crystal	case	theory	remark	result
gallium zinc oxide (amorphous, 2 Ga per 1 Zn)	O atom (neighbours Ga at 1.88 Å (which has 4 O), Ga at 1.92 Å (4 O), Zn at 2.05 Å (4 O), Zn at 2.11 Å (4 O)), undefected host, quenched structure no. 6, broadening width 1 eV, energies corrected to reproduce the experimental peak in ZnO	r2SCAN with a full core hole	such values missed their lab check; a learned potential made the glass	onset energy of the oxygen K-edge NEXAFS spectrum at the 0.25 Mb level 533.03 eV; normalized first moment of the O K-edge XAS spectrum over 528–548 eV 538.75 eV; O K-edge XANES peak energy (peak 1 of 2) 534.7 eV; E_peak (O K-edge XAS, 2nd of 2 peaks) 538.8 eV
TS3 (aq.) of Si-O bond hydrolysis in cluster SiF3-OSiH3 modelling SiO2 by neutral water	no further explicit waters, etchant at 1 mol/L, associative path; at this point: Si-O breaks	B3LYP-D4/C-PCM	-	distance between the central Si and the leaving O 2.484 Å; absolute value of the imaginary frequency 49 1/cm
monoclinic (P21/c) ZrO2 with La on 3.12% of cation sites and H on 1.56% of anion sites	fully relaxed Zr31LaO63H supercell, one special quasi-random structure	PBEsol	not checked against measurements	direction-averaged optical permittivity 5.31
non-crystalline In–Ga–Zn oxide with [In]:[Ga]:[Zn] = 2:1:2	28 Zn atoms, defect-free quenched configuration #7	r2SCAN	not checked against measurements; a learned potential made the glass	initial-state σ(ΔE_B) of Zn 1s across atoms 0.28 eV; minimum minus mean Zn 1s binding energy in the initial-state approximation -0.45 eV; largest upward shift of the Zn 1s core-level binding energy from its site-averaged value (initial-state model) 0.73 eV